Within optB88-vdW, BaAl2PtAu (I4mm) is found to have a volume of 22.9 Å³/atom. Within BEEF-vdW, Y2PtAu (Amm2) is found to have a volume of 23.5 Å³/atom.